When the reaction Si-N + HCl → Si-Cl + H-N of one molecule with one Si-N bond in hydrogenated amorphous silicon carbon nitride (SiCN:H) with 39 at.% H (model composition Si$_{36}$N$_{22}$C$_{28}$H$_{54}$) (at one 1.77 Å bond picked as typical, with the attacked Si bonded to 3 N and 1 C, and the leaving N to 3 Si at angles of 118° and 122° to the bond, in the product) is calculated with r²SCAN+rVV10 (remark: the glass is a bond-switching model), the distance between the attacked Si and the leaving N is 3.47 angstrom, the Si(attacked)–Cl(molecule) distance is 2.11 angstrom, the d(Cl_molecule–H_transferred) is 4.16 angstrom and the d(N_leaving–H_transferred) is 1.02 angstrom.
When the reaction Si-N + HF → Si-F + H-N of one molecule with one Si-N bond in amorphous SiOCN with 11 at.% H (Si$_{40}$O$_{40}$N$_{18}$C$_{10}$H$_{14}$ model) (at one 1.73 Å bond picked for a low transition state, with the attacked Si bonded to 2 O, 1 N and 1 C, and the leaving N to 3 Si at angles of 107° and 135° to the bond, with the molecule beside it, before it reacts) is calculated with r²SCAN+rVV10 (remark: the glass is a bond-switching model), the distance between the attacked Si and the leaving N is 1.73 angstrom, the Si(attacked)–F(molecule) distance is 3.33 angstrom, the d(F_molecule–H_transferred) is 0.98 angstrom and the d(N_leaving–H_transferred) is 3.44 angstrom.
We ran r²SCAN+rVV10 on the reaction Si-N + NH3 → Si-NH2 + H-N of one molecule with one Si-N bond in non-crystalline Hf$_{2}$Si$_{2}$O$_{5}$N$_{2}$ (at one 1.7 Å bond picked as typical, with the attacked Si bonded to 2 O and 2 N, and the leaving N to 3 Si at angles of 122° and 123° to the bond, at the transition state) (remark: a learned potential made the glass; the attacked bond doesn't fully break; a higher saddle may lie on the way) and found that its distance between the attacked Si and the leaving N is 1.83 angstrom, its Si(attacked)–N(molecule) distance is 1.88 angstrom, its d(N_molecule–H_transferred) is 1.64 angstrom and its d(N_leaving–H_transferred) is 1.12 angstrom.
We ran r²SCAN+rVV10 on the reaction Si-N + H2 → Si-H + H-N of one molecule with one Si-N bond in non-crystalline Si$_{3}$N$_{4}$ (in the product state for one representative 1.74 Å Si–N bond, attacked Si initially coordinated by 4 N, leaving N by 3 Si at 109° and 130° to that bond) (remark: a learned potential made the glass; the attacked bond doesn't fully break) and found that its distance between the attacked Si and the leaving N is 1.93 angstrom, its Si–H distance (attacked atom to the molecule's attacking atom) is 1.52 angstrom, its r(attacking H···transferred H) is 1.96 angstrom and its d(N_leaving–H_transferred) is 1.03 angstrom.
When the reaction Si-N + HBr → Si-Br + H-N of one molecule with one Si-N bond in amorphous Si2N2O (at one 1.78 Å bond picked as typical, with the attacked Si bonded to 1 O and 3 N, and the leaving N to 3 Si at angles of 123° and 123° to the bond, in the product) is calculated with r²SCAN+rVV10 (remark: a learned potential made the glass; the molecule splits at another bond first; the attacked bond doesn't fully break), the distance between the attacked Si and the leaving N is 2.11 angstrom, the Si(attacked)–Br(molecule) distance is 2.36 angstrom, the d(Br_molecule–H_transferred) is 3.78 angstrom and the d(N_leaving–H_transferred) is 1.03 angstrom.